Computed values

| crystal | system | functional | remark | result |
|---|---|---|---|---|
| Si on the Al site at the (101)[010] symmetric tilt grain boundary in θ-CuAl2 | substituted for Al where the boundary is most open, one solute atom per 0.92 nm² of grain boundary | r2SCAN meta-GGA | not checked against measurements; a lower structure of the clean boundary exists | segregation energy from a substitutional site in bulk CuAl2 (negative if bound) 0.22 eV |
| Cl substituting for Cu at the coincidence interface of Al-terminated θ-CuAl2(001) with TiN(001) | area per solute 0.72 nm², supercell with 1:4 surface cells, rotation angle 0°, in-plane strains in TiN of 0.3% and 0.3% | RPBE | not checked against measurements; an idealized interface, with no sites tried inside the TiN; the solute relaxes over 1 Å off that site | segregation energy from a substitutional site in bulk CuAl2 (negative if bound) (most stable site) -1.03 eV |
| S substituting for Cu at the coincidence interface of Al-terminated θ-CuAl2(001) with two sheets of graphene | one solute atom in 1.08 nm², cells matched 3:20 at the surfaces, in-plane twist 15°, graphene strains 3.5% and -0.4% | RPBE+D4 | not checked against measurements; an idealized interface, with no sites tried inside the graphene; the solute relaxes over 1 Å off that site | segregation energy from a substitutional site in bulk CuAl2 (negative if bound) (most stable site) -2.12 eV |
| Cl substituting for Cu at the metastable form of the coincidence interface of Al-terminated θ-CuAl2(001) with N-terminated WC-type TaN(0001) | solute on an Cu site 2.5 Å from the interface, one per 1.08 nm², 3:15 cell match, 15° rotation, TaN strain 0.1% and -3.7% | r2SCAN meta-GGA | not checked against measurements; an idealized interface, with no sites tried inside the TaN; the clean interface may be only metastable; a lower structure may exist | segregation energy from a substitutional site in bulk CuAl2 (negative if bound) -1.47 eV |
| Cl substituting for Cu at the coincidence interface of Al-terminated θ-CuAl2(001) with O-terminated α-quartz SiO2(0001) | area per solute 1.08 nm², supercell with 3:5 surface cells, rotation angle 15°, in-plane strains in SiO2 of 3.5% and -0.4% | r2SCAN meta-GGA | not checked against measurements; an idealized interface, with no sites tried inside the SiO2; the partner has distorted; a lower structure may exist; the solute relaxes over 1 Å off that site | segregation energy from a substitutional site in bulk CuAl2 (negative if bound) (most stable site) -3.33 eV |
| S substituting for Cu at the coincidence interface of Al-terminated θ-CuAl2(001) with Ti(0001) | area per solute 1.08 nm², surface cell ratio 3:15, relative rotation 15°, residual Ti strain 0.1% / -3.6% | RPBE | not checked against measurements; an idealized interface, with no sites tried inside the Ti; the partner has distorted; the interface was relaxed in a higher electronic state; the solute relaxes over 1 Å off that site | segregation energy from a substitutional site in bulk CuAl2 (negative if bound) (most stable site) -2.07 eV |